Computed values

Compound & Space group & System & Theory & Theoretical VBM–CBM gap [eV] & measured \\
\hline
ZrO2 & P42/nmc & -0.8% uniaxial strain along [100] & GW (G₀W₀@LDA) & 5.8 & unstrained ZrO2 (tetragonal, P42/nmc): band gap 5.8 eV \\